{"formula": "CrFe4Pd", "sg": "F-43m", "xc": "PBEsol+DMFT", "maximum dynamically screened moment of a d shell in the paramagnetic state [μ_B]": 4.077, "largest instantaneous d-electron local moment [μ_B]": 4.215}
{"formula": "BiSbTe3", "sg": "Pmn21", "xc": "SevenNet-0+D3(BJ) (machine-learned potential)", "volume [Å3/atom]": 32.2}
{"formula": "PdV", "sg": "Pm-3m", "xc": "optB88-vdW+SOC", "average DOS within approximately ±0.2 eV of the Fermi level [states/eV per atom]": 1.501, "largest on-site spin moment [μ_B]": 1.789, "highest atom-resolved orbital moment mL in absolute value [μ_B]": 0.006}
{"formula": "CsHS", "sg": "P21/m", "case": "on the lattice of CsHSe", "xc": "r²SCAN+D3(BJ)-ATM", "softest optical mode frequency at q = 0 (negative if unstable) [1/cm]": 28.38, "average ε∞": 2.598, "long-wavelength index of refraction (isotropic average)": 1.612}